* tetragonal BaSF [P4/nmm, tetragonal]: DFT (r2SCAN) photon-energy span of the optically clear window above the lowest-lying plasmon mode 2.58 eV, spectral width of the hyperbolic region 2.84 eV, metric chroma (C*) 4, color coordinate L* 84, color coordinate a* 0.00, yellowness (b*) 4
* monoclinic NaAl4W3Re4O27 [Pc, monoclinic]: DFT (r2SCAN) photon-energy span of the optically clear window above the lowest-lying plasmon mode 1.29 eV, spectral width of the hyperbolic region 0.26 eV, metric chroma (C*) 49, color coordinate L* 25, color coordinate a* 45, yellowness (b*) -20
* tetragonal Ta4N5 [I4/m, tetragonal]: r2SCAN+rVV10 photon-energy span of the optically clear window above the lowest-lying plasmon mode 0.00 eV, spectral width of the hyperbolic region 0.77 eV, metric chroma (C*) 8, color coordinate L* 85, color coordinate a* -3, yellowness (b*) 8
* trigonal Hf2CCl2 [P-3m1, trigonal]: DFT (r2SCAN) photon-energy span of the optically clear window above the lowest-lying plasmon mode 0.00 eV, spectral width of the hyperbolic region 1.00 eV, metric chroma (C*) 25, color coordinate L* 71, color coordinate a* 5, yellowness (b*) 25
* trigonal HoMg2S3 [P-3m1, trigonal]: r2SCAN+rVV10 photon-energy span of the optically clear window above the lowest-lying plasmon mode 0.15 eV, spectral width of the hyperbolic region 1.05 eV, metric chroma (C*) 14, color coordinate L* 43, color coordinate a* 13, yellowness (b*) -4
* orthorhombic La2O2Te5 [Cmcm, orthorhombic]: DFT (r2SCAN) photon-energy span of the optically clear window above the lowest-lying plasmon mode 0.00 eV, spectral width of the hyperbolic region 2.98 eV, metric chroma (C*) 6, color coordinate L* 86, color coordinate a* -2, yellowness (b*) 6
* monoclinic Sr3NdO4 [P2/c, monoclinic]: r2SCAN+rVV10 photon-energy span of the optically clear window above the lowest-lying plasmon mode 2.67 eV, spectral width of the hyperbolic region 0.00 eV, metric chroma (C*) 62, color coordinate L* 39, color coordinate a* 45, yellowness (b*) 43
* trigonal CaSc4Se4I2 [P-3m1, trigonal]: r2SCAN+rVV10 photon-energy span of the optically clear window above the lowest-lying plasmon mode 0.00 eV, spectral width of the hyperbolic region 0.75 eV, metric chroma (C*) 37, color coordinate L* 55, color coordinate a* 17, yellowness (b*) 33
* tetragonal YS2 [P4/nmm, tetragonal]: DFT (r2SCAN) photon-energy span of the optically clear window above the lowest-lying plasmon mode 0.00 eV, spectral width of the hyperbolic region 1.98 eV, metric chroma (C*) 45, color coordinate L* 72, color coordinate a* 8, yellowness (b*) 45
* Cd2B9N9 [P-1]: DFT (r2SCAN) photon-energy span of the optically clear window above the lowest-lying plasmon mode 0.04 eV, spectral width of the hyperbolic region 1.36 eV, metric chroma (C*) 18, color coordinate L* 57, color coordinate a* -5, yellowness (b*) 17
* rhombohedral Li2Ti3N4 [R-3m, rhombohedral]: DFT (r2SCAN) photon-energy span of the optically clear window above the lowest-lying plasmon mode 0.00 eV, spectral width of the hyperbolic region 0.67 eV, metric chroma (C*) 8, color coordinate L* 50, color coordinate a* 6, yellowness (b*) -6
* rhombohedral La3Mg2P2S2 [R-3m, rhombohedral]: r2SCAN+rVV10 photon-energy span of the optically clear window above the lowest-lying plasmon mode 0.00 eV, spectral width of the hyperbolic region 0.39 eV, metric chroma (C*) 17, color coordinate L* 43, color coordinate a* 4, yellowness (b*) -17